formula  symmetry  functional  result
In2Te5  C2/m  r2SCAN+rVV10  hole mass along the b-axis 0.21 m₀; hole effective mass at 24° from the c axis 0.49 m₀; effective hole mass along a direction tilted 24° from the normal to the b–c plane 1.8 m₀
CsAcGeO4  P21/m  r2SCAN meta-GGA  hole mass along the b-axis 1.2 m₀; a-axis hole effective mass 8.7 m₀
Fr3KSe2  P-4m2  r2SCAN+rVV10  effective hole mass parallel to the ab plane 2.6 m₀; mh* along c 1.5 m₀
C26H8F2N4S4  P-1  r2SCAN+rVV10  hole effective mass at 8° from the c axis 3.0 m₀; mh* (23° from b) 21 m₀; effective hole mass along a direction tilted 16° from the normal to the b–c plane 42 m₀
ScGa2AlO6  C2/c  r2SCAN meta-GGA  effective mass of holes in the [10−1] direction 1.1 m₀; effective mass of holes at 26° to the ab-plane normal 4.8 m₀; hole mass along the b-axis 6.6 m₀
Rb2Th2S5  Cmce  r2SCAN+rVV10  mh* along c 0.75 m₀; hole mass along the b-axis 0.76 m₀
TlMo2O2Cl7  P-1  r2SCAN+U+rVV10  a-axis hole effective mass 1.9 m₀
C10H7Br5O  P-1  r2SCAN+rVV10  hole effective mass at 16° from the c axis 2.5 m₀; hole mass 23° off the (010) normal 8.1 m₀
Cs2BaP2O6  R-3m  r2SCAN meta-GGA  effective hole mass parallel to the ab plane 2.5 m₀; mh* along c 1.6 m₀
GdHoCu2O4  P-3m1  r2SCAN meta-GGA  effective hole mass parallel to the ab plane 2.9 m₀; mh* along c 11 m₀
LiBaScBr6  P-31c  r2SCAN+rVV10  effective hole mass parallel to the ab plane 7.6 m₀; mh* along c 3.1 m₀
SrYAgS3  Pnma  r2SCAN meta-GGA  hole mass along the b-axis 0.77 m₀; a-axis hole effective mass 1.0 m₀; mh* along c 2.3 m₀
Cs2Mg(SeO4)2·6H2O  P2_1/c  r2SCAN meta-GGA  hole mass along the b-axis 21 m₀; effective hole mass along a direction tilted 13° from the normal to the b–c plane 27 m₀
ZnP4O11  P-1  r2SCAN meta-GGA  effective mass of holes at 15° to the ab-plane normal 2.7 m₀; hole effective mass along a direction 11° from [1−10] 4.6 m₀
NaPdAlF6  P-31c  r2SCAN meta-GGA  effective hole mass parallel to the ab plane 13 m₀
KFeF4  Pnma  r2SCAN+U  mh* along c 3.4 m₀; a-axis hole effective mass 6.3 m₀; hole mass along the b-axis 9.7 m₀
C6H10O3  P3_2  r2SCAN+rVV10  effective hole mass parallel to the ab plane 23 m₀; mh* along c 15 m₀
Ba2WMoO8  I-4  r2SCAN meta-GGA  effective hole mass parallel to the ab plane 3.6 m₀; mh* along c 9.3 m₀
SrMnOSe  P2_1/m  r2SCAN meta-GGA  hole mass along the b-axis 1.9 m₀; a-axis hole effective mass 3.5 m₀; hole effective mass perpendicular to the ab plane 33 m₀
C16H26N2S2  P-1  r2SCAN+rVV10  mh at 7° to [100] 3.2 m₀; effective mass of holes at 8° to the ab-plane normal 10 m₀; mh* (10° from b) 18 m₀
C18H16O5  P-1  r2SCAN+rVV10  hole effective mass along a direction 3° from [11−1] 3.0 m₀; hole effective mass along a direction 15° from [1−1−1] 44 m₀
Cs3Ag2I2Br3  I4/mmm  r2SCAN+rVV10  effective hole mass parallel to the ab plane 0.39 m₀
Co3V2O8  Cmc21  r2SCAN+U  a-axis hole effective mass 1.8 m₀; mh* along c 3.0 m₀; hole mass along the b-axis 12 m₀
NaLiNb2Te4  P-3m1  r2SCAN meta-GGA  effective hole mass parallel to the ab plane 0.92 m₀; mh* along c 0.73 m₀
wurtzite BeTe  -  r2SCAN meta-GGA  effective hole mass parallel to the ab plane 0.52 m₀; mh* along c 0.85 m₀
CsFeOsO6  P312  r2SCAN+U  effective hole mass parallel to the ab plane 5.3 m₀
La4Ti3O8S4  C2  r2SCAN meta-GGA  a-axis hole effective mass 2.0 m₀; hole mass along the b-axis 2.1 m₀
Na5NiO2S  P4/mmm  r2SCAN meta-GGA  effective hole mass parallel to the ab plane 29 m₀; mh* along c 32 m₀
MnFe(PO4)2  Pmc2_1  r2SCAN+U  a-axis hole effective mass 0.63 m₀; hole mass along the b-axis 5.5 m₀
K2PrBr5  Pnma  r2SCAN+rVV10  a-axis hole effective mass 2.2 m₀; mh* along c 14 m₀; hole mass along the b-axis 19 m₀
BaCaTe2  R3m  r2SCAN+rVV10  effective hole mass parallel to the ab plane 1.1 m₀; mh* along c 0.19 m₀
La4PtBr5  P-1  r2SCAN+rVV10  mh at 7° to [100] 0.22 m₀; mh* (9° from b) 3.5 m₀; effective mass of holes at 2° to the ab-plane normal 4.3 m₀